Computed values

| compound | system | theory | remark | result |
|---|---|---|---|---|
| β-Si3N4(0001) with NH2 and NH coverages of 6.0 and 6.0 nm⁻² | band of the symmetric N-H stretch of hydrogen-bonded NH2 bonded to Ru and Si (one mode per cell) at the reacting site after the step Ru(chd)(CO)3 → Ru(chd)(CO)2* + CO (chd = 1,3-cyclohexadiene), 1.5 nm² per periodic cell | r²SCAN+rVV10 | not checked against measurements; the product may have lower forms | out-of-plane IR intensity per cell 12 km/mol |
| amorphous InGaZnO4 with 6.9 OH/nm² | band of the bend of OH bonded to Ga (the lower in wavenumber of 2 such; one mode per cell) at the reacting site after the step O-ZrCl3* + H2O → O-ZrCl2(OH)* + HCl (earlier: ZrCl4 binds at O-H and loses Cl as HCl), 1.2 nm² per periodic cell | GGA-PBEsol | not checked against measurements; one small patch, and a learned potential made the glass; other bonds also changed, which the equation doesn't show; the product may have lower forms; rough, from few k-points | absolute IR intensity A per cell (E ∥ surface, both directions summed) 110 km/mol |
| (101)-oriented alpha-cristobalite SiO2 with 4.9 Q3 Si-OH surface sites per nm² | band of the antisymmetric C-H stretch of CH3 bonded to Si (6 modes per cell) at the reacting site before the step O-SiMe3* + SiH2(NEt2)2 → O-SiH2(NEt2)* + SiMe3(NEt2) (earlier: SiMe3(NMe2) binds at O-H and loses NMe2 as HNMe2), 1.6 nm² per periodic cell | r²SCAN+rVV10 | not checked against measurements | out-of-plane IR intensity per cell 17 km/mol |